Simulation summary

When a (11-24) boundary between two Ru grains is calculated with LDA (CP2K, unrelaxed, minimal basis), the specific grain boundary resistance is 0.4779 fΩ m². When As hopping along Si³⁺-O-Ge(for Si³⁺) at a Si(001)/SiO2 interface, model B (across 6: Si-O-Si 137°) is calculated with r2SCAN (VASP, relaxed, arrangements: 3), the formation energy E_f relative to the atom in bulk crystalline Si is 4.13 eV and the reaction energy ΔE for the diffusion step is -0.554 eV. When a (10-12) GB in Ru with S inserted in interstice 2 is calculated with r2SCAN meta-GGA, the ΔE_seg per defect is -1.74 eV, the grain boundary excess energy is -0.617 J m⁻², the excess free volume is 0.768 Å and the specific grain boundary resistance is 0.83 fΩ m². When O/Pt(111) at -4% strain is calculated with PET-MAD (a learned potential), the ΔE_ads(O, θ = 1/4 ML) is -1.78 eV, the adsorption energy of oxygen on increasing the coverage from 1/4 to 1/2 ML is -0.775 eV, the O adsorption energy (θ = 1/2 → 1 ML) is 0.646 eV and the perpendicular O–substrate stretch at θ = 1/4 ML is 502 cm-1. When In_Si at the a-Ti₀.₅₀Si₀.₅₀/Si contact (plane 2, site 2, 4 Si neighbours, sample 19) is calculated with PET-MAD (a learned potential, unrelaxed), the impurity segregation energy from the bulk is -0.611 eV. We ran RPA (VASP) on O_ads on Os/Pt(111) capped with one monolayer of Re and found that its ΔE_ads(O, θ = 1/4 ML) is -3.53 eV. When In for Si in plane 2 (site 4, with 1 Hf and 4 Si as neighbours) at a contact of amorphous Hf0.50Si0.50 on Si, sample 4 is calculated with r2SCAN meta-GGA, the change in volume relative to the undoped structure is 8.30 Å³, the remaining energy difference once the dopant is removed is 0.0014 eV and the abs(ΔV) remaining after removal of the dopant is 0.092 Å³. When a Σ = 5 (210) copper grain boundary with sulfur segregated to the tight substitutional site is calculated with LDA (Quantum ESPRESSO, on a learned potential's structure), the ΔE_seg per defect is -1.14 eV. We ran PET-MAD (a learned potential, unrelaxed) on sample 11 of silicon contacted by amorphous Ti₀.₅₀Si₀.₅₀ with the Si atom at site 1 of plane 2 (adjacent to 1 Ti and 4 Si) replaced by As and found that its impurity segregation energy from the bulk is -0.019 eV. When an oxygen adlayer on Tc(0001) is calculated with BEEF-vdW (VASP), the ΔE_ads(O, θ = 1/4 ML) is -3.44 eV, the adsorption energy of oxygen on increasing the coverage from 1/4 to 1/2 ML is -3.23 eV, the O adsorption energy (θ = 1/2 → 1 ML) is -2.85 eV and the work function change at 1/4 ML is 0.29 eV. We ran HSE06 + SOC on Sb substituting for Ge in atomic layer 2 (site 7, coordinated by 1 Ti, 2 Ge and 1 Si) in wide sample 9 of the interface between Si₀.₅Ge₀.₅ and amorphous Ti₀.₅₀(Si,Ge)0.50 and found that its impurity segregation energy from the bulk is -1.43 eV and its ΔSBH for electrons is -0.159 eV. We ran r2SCAN (CP2K, relaxed) on As hopping along Si³⁺-O-Si³⁺ at a Si(111)/SiO2 interface, model A (across 14: Si-O-Si 136°) at -7.0% strain and found that its formation energy E_f relative to the atom in bulk crystalline Si is 3.77 eV and its activation barrier E_a for the diffusion jump is 0.659 eV. We ran r2SCAN (VASP, relaxed, force limit: 0.01) on Ga substituting for Ge in plane 2 (site 5, 3 Ge and 1 Si neighbors) at the a-Ti₀.₅₀(Si,Ge)0.50/Si₀.₅Ge₀.₅ interface, wide sample 9 and found that its impurity segregation energy from the bulk is -0.426 eV, its ΔSBH for electrons is 0.107 eV and its change in volume relative to the undoped structure is -0.839 Å³. When a Σ17(410) grain boundary in Cu with C in hole 1 and O for its roomy atom and its tight atom taken out is calculated with PET-MAD (a learned potential), the ΔE_seg per defect is -0.646 eV and the excess free volume is 1.23 Å. We ran r2SCAN (VASP, relaxed) on In substituting for Si in plane 1 (site 2, 1 Ti, 1 Ge and 3 Si neighbors) of the amorphous Ti₀.₅₀(Si,Ge)0.50/Si₀.₅Ge₀.₅ interface (wide sample 9) and found that its impurity segregation energy from the bulk is -0.939 eV, its ΔSBH for electrons is 0.0309 eV and its change in volume relative to the undoped structure is 6.05 Å³. We ran PET-MAD (a learned potential) on a Σ13(510) Ir grain boundary with Cl at interstitial site 1 and Cl substituted at the loose site and found that its ΔE_seg per defect is -1.68 eV and its excess free volume is 1.39 Å. We ran r2SCAN (VASP, relaxed) on I diffusion along the Si³⁺-Si³⁺-O path in amorphous SiO₂ containing an oxygen vacancy (entry 3, Si-Si distance 2.32 Å, Si-O-Si angle 119°) and found that its formation energy E_f relative to the atom in bulk crystalline Si is -1.75 eV and its activation barrier E_a for the diffusion jump is 2.97 eV. We ran PET-MAD (a learned potential) on a Σ27(115) grain boundary in Rh with C in hole 1 and found that its ΔE_seg per defect is -0.35 eV, its grain boundary excess energy is 0.96 J m⁻² and its excess free volume is 0.489 Å. When the (HO)₃Si-OCH₃ molecule is calculated with OrbMol (a learned potential, on PBE0 structures), the silicon–oxygen bond energy is 5.315 eV and the reaction energy ΔE with a single F atom is -1.557 eV. When the H₃Si-OSiF₃ molecule is calculated with CCSD(T) at the basis limit, the silicon–oxygen bond energy is 5.968 eV, the reaction energy ΔE with a single F atom is -0.563 eV and the reaction energy ΔE_r with CF• is -1.009 eV. When an elementary silicon diffusion step along the O–Si⁴⁺–O linkage in model A of the Si(001)–SiO₂ boundary with +0.7% applied strain (around site 19, Si–O–Si = 144° and 155°) is calculated with HSE06 hybrid DFT, the formation energy E_f relative to the atom in bulk crystalline Si is 2.84 eV, the reaction energy ΔE for the diffusion step is 1.18 eV and the activation barrier E_a for the diffusion jump is 1.96 eV. We ran PET-MAD (a learned potential) on oxygen on Zr(0001), after 3 L of O2 at 600 K and found that its differential adsorption energy ΔE_diff of the last O adatoms is -6.76 eV and its mean ΔE_ads per adsorbed O atom is -6.97 eV. We ran r2SCAN (VASP, relaxed) on an amorphous Ti₀.₃₃(Si,Ge)0.67 contact on Si₀.₅Ge₀.₅ (sample 4) with P in place of the plane-1 Si atom at site 3 (adjacent to 2 Ti, 2 Ge and 2 Si) and found that its impurity segregation energy from the bulk is -0.521 eV, its ΔSBH for electrons is -0.0449 eV and its change in volume relative to the undoped structure is -2.30 Å³. When the O-doped Ru (10-11) GB (substitutional, tight site, 2× cell) is calculated with PET-MAD (a learned potential), the ΔE_seg per defect is -0.2 eV, the grain boundary excess energy is 0.277 J m⁻² and the excess free volume is 0.429 Å.